First-principles data

compound, symmetry, case, theory, remark, result
As1 Ga1, F-43m, "S substituting for As at an undissociated screw dislocation, Burgers vector 1/2⟨110⟩, line along ⟨110⟩, core structure: glide set, reconstructed with a double period, one defect per 16.0 Å of line", HSE06 on r2SCAN geometries, the same calculation in r2SCAN missed its lab check in Si, "binding energy to the dislocation (positive = attractive) for a mid-gap Fermi level, charge state -1 at the core and +1 in the bulk 0.63 eV; defect–dislocation binding energy for q = +1, positive for attraction 0.57 eV"
B3 AlSb, -, copper in an interstitial position (Cu_i), r2SCAN+rVV10, a lower state may be missing; the guest may have taken a host atom's site, no. of unpaired electrons for defect charge -1 0.0